Calculated properties

According to HISS, a freestanding sheet of CaMnCl6 (C2, monoclinic) (2 monolayers) (remark: doubtful) has a harmonic average of the effective mass of holes over crystal directions of 4.288 mₑ.
At the DFT-PBEsol level, La2SbTe3 (P4/nmm) shows a density of states N(E) averaged over approximately E_F ± 0.4 eV of 0.209 states/eV per atom, a Hill shear modulus of 32.83 GPa, an aggregate Young's modulus Y (VRH) of 83.44 GPa, a single-crystal elastic constant C11 of 102.3 GPa, a single-crystal elastic constant C12 of 56.81 GPa and a single-crystal elastic constant C13 of 33.86 GPa.
According to DFT-PBEsol, a neutral Ta-on-Hf antisite in HfTaVC2 (R3m) (35-atom cell, from the pure elements) has a formation enthalpy of -0.06 eV.
According to DFT-HSE06, neutral V_Ba in BaAu2SiSe4 (I222, orthorhombic) (32-site supercell, all Δμ = 0 relative to the elemental phases) (remark: doubtful: it includes the strain energy of another functional's geometry) has a formation enthalpy of 6.68 eV.
At the DFT (LDA) level, neutral O_i in ordered InP0.8As0.2 (C2/m, monoclinic) (30 atoms per supercell) shows a density of states N(E) averaged over approximately E_F ± 0.4 eV of 0.402 states/eV per atom.
At the DFT-r2SCAN level, Ag substituting for Al in AlB2 (P6/mmm) (1 in 24) shows a unit cell dimension a of 3.002 angstrom, a unit cell dimension c of 3.281 angstrom, an avg. dopant–NN distance (12 neighbors) of 2.459 angstrom and a relative change in volume per atom of 0.956 %.
At the r2SCAN+SOC level, HfPdCuGa (F-43m, cubic) shows a density of states N(E) averaged over approximately E_F ± 0.4 eV of 0.351 states/eV per atom.
According to DFT-r2SCAN, a (010)-oriented surface of BaGaSnSb3 (P21/m, monoclinic) (4.5 Å slab) has an ionization energy of 3.87 eV.
At the DFT-PBEsol level, ordered BaSrSi0.75Ge0.25 (P-43m, cubic) shows a formation energy referenced to the F-43m phases of BaSrSi and BaSrGe of 0.050 meV/atom.
At the BEEF-vdW level, Pb substituting for Co in PtCoO2 (R-3m) (1 in 7) shows a density of states N(E) averaged over approximately E_F ± 0.4 eV of 0.363 states/eV per atom.
At the MACE-MPA-0 (machine-learned potential) level, Sn2AsTe (R-3m, rhombohedral) shows a Hill shear modulus of 23.94 GPa, an aggregate Young's modulus Y (VRH) of 61.68 GPa, a single-crystal elastic constant C11 of 78.67 GPa, a single-crystal elastic constant C12 of 27.21 GPa, a single-crystal elastic constant C13 of 38.40 GPa and a single-crystal elastic constant C33 of 70.99 GPa.
At the r2SCAN+rVV10 level, neutral H_i in HfNi6Si4 (P-6m2, hexagonal) (33 atoms per supercell) shows a density of states N(E) averaged over approximately E_F ± 0.4 eV of 0.427 states/eV per atom.
At the DFT-r2SCAN level, neutral V_Ni (next to 3 In, 5 Ni and 3 Sn) in Ni6In2SnSb (P-6m2, hexagonal) (30 atoms per supercell) shows an average outward movement of the atoms coordinating the defect site of 0.023 angstrom and a largest host-atom relaxation distance of 0.128 angstrom.
At the DFT-PBEsol level, a (111)-oriented surface of L12 Ni3Ge (6.1 Å slab) shows a density of states N(E) averaged over approximately E_F ± 0.2 eV of 1.279 states/eV per atom.
At the vdW-DF-cx level, a slab cut parallel to the (110) plane of FePd2Zn (~8 Å thick, outermost Zn replaced by In) (remark: doubtful) shows a density of states N(E) averaged over approximately E_F ± 0.2 eV of 0.617 states/eV per atom and a spin polarisation in the vicinity of the Fermi level of -55.78 %.
At the DFT-HSE06 level, a (010)-oriented surface of Pd6NiAl2 (Fmmm, orthorhombic) (10.3 Å slab) shows a computed E_g of 0.00 eV.